First-principles data

YNi$_4$GaAl$_2$ (R$\bar{3}$m, No. 166) by DFT-PBEsol -> density of states N(E) averaged over approximately E$_F$ ± 0.2 eV 0.429 states/eV per atom
WRh$_5$ (P$\bar{6}$2m, No. 189), (10$\bar{1}$0) facet, 16.3 Å film by DFT-r2SCAN -> density of states N(E) averaged over approximately E$_F$ ± 0.2 eV 1.181 states/eV per atom
Zr$_2$WVC$_4$ (R3m, No. 160), (11$\bar{2}$0) facet, 7.9 Å film by N12 -> density of states N(E) averaged over approximately E$_F$ ± 0.2 eV 0.408 states/eV per atom
L21 YAg$_2$In, (110) facet, 7.3 Å film by HISS -> density of states N(E) averaged over approximately E$_F$ ± 0.2 eV 0.442 states/eV per atom
TaRhAl$_2$ (P4/mmm, No. 123), (110) facet, 4.1 Å film by DFT-PBEsol (remark: doubtful) -> density of states N(E) averaged over approximately E$_F$ ± 0.2 eV 0.611 states/eV per atom
Pd2Ni (I4/mmm), (001) surface, 16.3 Å film by WC -> density of states N(E) averaged over approximately E$_F$ ± 0.2 eV 1.486 states/eV per atom, degree of spin polarisation around E$_F$ -66.55 %, largest on-site spin moment 0.895 μB
PuIr$_2$Si$_2$ (P4/nmm, No. 129), (100) facet, 8.2 Å film by rVV10 (remark: not the ground state) -> density of states N(E) averaged over approximately E$_F$ ± 0.2 eV 1.484 states/eV per atom, degree of spin polarisation around E$_F$ 68.11 %, largest on-site spin moment 4.974 μB
Ir$_2$PdSi$_2$ (P4/mbm, No. 127), (100) facet, 10.5 Å film by BLYP -> density of states N(E) averaged over approximately E$_F$ ± 0.2 eV 0.447 states/eV per atom
ordered In$_{0.8}$Ga$_{0.2}$As$_{0.2}$Sb$_{0.8}$ (R3m, No. 160) by DFT-r2SCAN -> density of states N(E) averaged over approximately E$_F$ ± 0.2 eV 0.033 states/eV per atom
Ru3Rh (Imm2) by SOGGA -> density of states N(E) averaged over approximately E$_F$ ± 0.2 eV 0.891 states/eV per atom, average Fermi velocity 5.139 10⁵ m/s
Ti$_4$AlSnC$_2$ (P$\bar{6}$m2, No. 187), (11$\bar{2}$0) facet, 4.6 Å film by DFT-r2SCAN -> density of states N(E) averaged over approximately E$_F$ ± 0.2 eV 0.667 states/eV per atom
Ta$_3$V$_2$Mo$_3$ (Immm, No. 71), (010) facet, 6.7 Å film by DFT-PBEsol -> density of states N(E) averaged over approximately E$_F$ ± 0.2 eV 0.998 states/eV per atom